DFT results

1. HgZnSSe (R3m): PBEsol lattice constant a 4.069 Å, lattice constant c 19.96 Å, density 6.560 g/cm³, mean distance to the nearest neighbour 2.404 Å, shortest distance from Se to its first shell of neighbours 2.470 Å, longest distance from Se to its first shell of neighbours 2.632 Å
2. Al₃InSb₂As₂ (Pmm2): PBE (remark: doubtful: it includes the strain energy of another functional's geometry) formation energy -0.25 eV/atom
3. WHfS₃Se (P3m1): rev-vdW-DF2 density of states within about 0.2 eV of the Fermi level 0.259 states/eV per atom
4. BaCaF₂Br₂ (R3m): SevenNet-l3i5 (machine-learned potential) volume 27.5 Å³/atom
5. NaLiBi₂Hf₄O₁₂ (Pm): MACE-MPA-0 (machine-learned potential) shear modulus (Hill average) 76.20 GPa, Young's modulus (Hill average) 193.0 GPa, Poisson's ratio (Hill average) 0.266, longitudinal speed of sound in a polycrystal 5.300 km/s, transverse speed of sound in a polycrystal 2.991 km/s, elastic Debye temperature 419.1 K
6. GeSiO₄ (C2/c): HSE06@PBE theoretical smallest direct gap 6.088 eV
7. GaN (P6₃/mmc): WC theoretical smallest direct gap 1.292 eV [measured: GaN (wurtzite, P63mc): band gap = 3.39 eV (298 K)]
8. Sc₃InN₄ (Cmmm), +2.4% biaxial strain in the (001) plane: WC electron effective mass 0.28 m_e
9. lonsdaleite Ge, started as lonsdaleite: PBE elastic constant C44 35.18 GPa, energy relative to the P63/mmc structure 6.17 meV/atom, Poisson's ratio (Hill average) 0.210, Vickers hardness (empirical estimate) 6.547 GPa, longitudinal speed of sound in a polycrystal 4.844 km/s, transverse speed of sound in a polycrystal 2.935 km/s [measured: Ge (Fd-3m): Poisson's ratio = 0.28, microindentation hardness = 7.8 GPa, longitudinal speed of sound = 5400 m/s, transverse speed of sound = 3.18 km/s (298 K, quasi-isotropic)]
10. InGaSe₂ (P4/mmm): SCAN formation energy -0.39 eV/atom
11. Co2CuAl (P4/mmm): PBE volume 11.5 Å³/atom
12. PdTe2 (P-3m1), at 1 GPa: MS2 theoretical band gap 0.00 eV [measured: PdTe2 (C6, P-3m1) at ambient pressure: band gap = 0 eV (a metal, no gap)]
13. InGaN₂ (R3̄m): PBEsol density 8.050 g/cm³, mean distance to the nearest neighbour 2.188 Å, lattice constant a 3.136 Å, lattice constant c 15.44 Å, mean distance from the In site to its 6 nearest neighbours 2.295 Å
14. TiSiO₄ (P3̄m1): PBE volume 20.6 Å³/atom
15. Pb3Sn2S2Se3 (R3m): PBE formation energy -0.50 eV/atom
16. MnFeP₂S₆, 2D form: PBE electron affinity 4.42 eV